Computed values

We ran GGA-PBEsol on Cd4HgS5 (space group P3m1) (uniaxially strained by -0.8% along [0001]) and found that its theoretical smallest direct gap is 0.503 eV.